With r²SCAN+U, we obtain for the (010) facet of Ni-diopside (CaNiO6Si2) (half a layer of O termination above Ca, from the bulk band edges) an electron affinity of 2.42 eV.